Calculated properties

DFT-r2SCAN gives the (10-14) surface of TaNbC2 [R-3m] a work function Φ of 3.62 eV.
DFT-r2SCAN predicts that the Ta4C3(111) surface [P4_122] has a work function Φ of 3.54 eV.
DFT-r2SCAN predicts that the VTiN2(10-17) surface [R-3m] has a work function Φ of 3.25 eV.
DFT-r2SCAN gives the orthorhombic MoB(130) surface a work function Φ of 4.71 eV.
DFT-r2SCAN gives the Co4Si7(01-12) surface [R-3m] (spin-restricted) a work function Φ of 5.06 eV.
DFT-r2SCAN gives the MnTiH(102) surface [P4/mmm] a work function Φ of 3.86 eV.
DFT-r2SCAN gives the (100) surface of Mn9CoGe4 [I222] a work function Φ of 4.08 eV.
DFT-r2SCAN predicts that the (10-11) surface of NiSi5 [P-3m1] (no spin) has a work function Φ of 4.79 eV.
DFT-r2SCAN gives the Ni2CoV3Si3(120) surface [Pnma] a work function Φ of 4.65 eV.
DFT-r2SCAN gives the Cd2Hg(110) surface [I4/mmm] a work function Φ of 3.91 eV.
DFT-r2SCAN predicts that the Al2Ir3Mn2(110) surface [I4/mmm] has a work function Φ of 4.90 eV.
DFT-r2SCAN predicts that the CoCrLuSi2(103) surface [P4/nmm] has a work function Φ of 4.13 eV.
DFT-r2SCAN predicts that the Hg2La(10-10) surface [P6_3/mmc] has a work function Φ of 3.15 eV.
DFT-r2SCAN gives the ordered ZrSb0.5P0.5(10-13) surface [P6_3/mmc] a work function Φ of 4.12 eV.
DFT-PBEsol gives the Pd3Ni2(103) surface [P4/nmm] a work function Φ of 5.02 eV.
DFT-r2SCAN gives the SnCu4Mn(110) surface [F-43m] a work function Φ of 4.29 eV.